DFT results

Formula; Space group; Case; Functional; Remark; on-site IFC along the stiffest principal axis (rest of the lattice fixed) [eV/Å²]; on-site IFC (intermediate axis, other atoms fixed) [eV/Å²]; Minimum principal value of the onsite force-constant tensor Φ_ii (all other atoms clamped) [eV/Å²]
CaF2; Fm-3m; O on F's site next to O on F's site, charge +2, Cs but nearly C2v symmetry, atom: the other of the defect's two O, with 1 O and 4 Ca as neighbours; r2SCAN meta-GGA; -; 68.6; 4.40; 1.48
cubic boron nitride; -; Si_B–V_B pair, charge -2, Cs symmetry, atom: the defect's Si, with 4 N as neighbours; r2SCAN meta-GGA; -; 63.8; 47.5; 34.7
wurtzite AlN; P63mc; Si on Al's site next to Si on Al's site, charge 0, C1 but nearly Cs symmetry, atom: the defect's Si with the longer distance to its nearest N, with 3 N and 2 Al as neighbours; r2SCAN meta-GGA; -; 31.6; 29.6; 18.6
3C-carborundum; -; B_Si–B_Si pair, 3C polytype, charge 0, Cs symmetry, atom: the defect's B with the longer distance to its nearest C, with 3 C as neighbours; r2SCAN meta-GGA; -; 22.5; 22.2; 13.9
wurtzite zinc(II) oxide; -; Al_Zn–V_Zn pair, charge -1, C1 symmetry, atom: the defect's Al, with 4 O as neighbours; r2SCAN meta-GGA; the defect has a further local mode, which wasn't calculated; 31.2; 23.8; 22.4
orthorhombic hafnium dioxide; No. 29; Mg_Hf–Si_Hf pair, charge -3, C1 symmetry, atom: the defect's Si, with 3 O as neighbours; r2SCAN meta-GGA; -; 31.1; 30.0; 18.8
corundum (aluminium oxide); -; C_Al–Mg_Al pair, charge -1, C1 symmetry, atom: the defect's C, with 3 O as neighbours; r2SCAN meta-GGA; -; 42.9; 36.0; 15.0
germanium-I; -; P_Ge–P_Ge pair, at the measured lattice, charge 0, D3d symmetry, atom: the other of the defect's two P, with 3 Ge and 1 P as neighbours; r2SCAN meta-GGA; "a nearby empty level may soften the modes too much; the cell may be too small; may depend on the cell's size and k-points"; 11.5; 11.4; 2.77
hexagonal gallium(III) nitride; -; B_Ga–S_N pair, charge +1, Cs symmetry, atom: the defect's B, with 3 N and 1 S as neighbours; r2SCAN meta-GGA; -; 20.0; 18.7; 13.5
beta-gallia; -; O_i–O_i pair, charge 0, at a 3-fold site of O, C1 but nearly Cs symmetry, atom: the other of the defect's two O, with 1 O and 1 Ga as neighbours; r2SCAN meta-GGA; -; 28.5; 13.4; 2.49